Computed values

formula  theory  remark  log10 of an upper limit on the reaction probability per collision at 100 °C in the high-pressure limit  log10 of an upper limit on the reaction probability per collision at 200 °C in the high-pressure limit  log10 of an upper limit on the reaction probability per collision at 300 °C in the high-pressure limit  log10 of an upper limit on the reaction probability per collision at 400 °C in the high-pressure limit
the gas-phase ligand exchange HfH2Cl2 + AlH3 → HfH3Cl + AlH2Cl  collision-limit rate theory on ωB97M-V//ωB97X-D3(BJ)  not checked against measurements; no saddle was found, and the real rate may be far lower; the pair may be trapped as a complex  -7.1  -5.5  -4.5  -3.7